Calculations on CuAs2O6 (space group C2/c, no. 15) with r2SCAN (remark: has imaginary modes; without LO-TO splitting) yield a highest optical phonon frequency at Γ of 926 cm⁻¹.
With r2SCAN, we obtain for KNaTiO3 (space group C2/c, no. 15) (remark: without LO-TO splitting) a highest optical phonon frequency at Γ of 806 cm⁻¹.
Calculations on KCo2Se2 (space group I4/mmm, no. 139) with r2SCAN (remark: without LO-TO splitting) yield a highest optical phonon frequency at Γ of 241 cm⁻¹.
Calculations on Ta8W (space group I4/mmm, no. 139) with r2SCAN (remark: without LO-TO splitting) yield a highest optical phonon frequency at Γ of 155 cm⁻¹.
Calculations on CuMg14ZnO16 (space group P4/mmm, no. 123) with r2SCAN (remark: without LO-TO splitting) yield a highest optical phonon frequency at Γ of 626 cm⁻¹.
Calculations on CoSnF4 (space group P-1, no. 2) with r2SCAN+U (remark: without LO-TO splitting) yield a highest optical phonon frequency at Γ of 482 cm⁻¹.
Calculations on AgCu2AsTe4 (space group I-42m, no. 121) with r2SCAN+rVV10 (remark: without LO-TO splitting) yield a highest optical phonon frequency at Γ of 200 cm⁻¹.
Calculations on CsMnSb (space group P4/nmm) with r2SCAN+rVV10 (remark: without LO-TO splitting) yield a highest optical phonon frequency at Γ of 190 cm⁻¹.